{"formula": "RaHfTeO6", "sg": "P-31c", "xc": "r2SCAN", "average volume of radium atoms by Bader partitioning [Å^3]": 30.4, "average volume of hafnium atoms by Bader partitioning [Å^3]": 10.3, "average volume of tellurium atoms by Bader partitioning [Å^3]": 8.6, "average volume of oxygen atoms by Bader partitioning [Å^3]": 16.7}